{"compound": "FeCoGe2", "space_group": "P21", "system": "double counting: fixed, bands: pbesol, kelvin: 600", "method": "PBEsol+DMFT at 600 K with a fixed double counting, paramagnetic", "paramagnetic DMFT band gap [eV]": 0.0, "m*/m_DFT from DMFT": 1.92, "γ_DMFT per f.u. [mJ/(mol K²)]": 28.0, "maximum persistent local moment μ_loc (one Cartesian component, paramagnetic DMFT) [μB]": 0.77, "maximum DMFT instantaneous local moment √⟨m_z²⟩ [μB]": 1.83}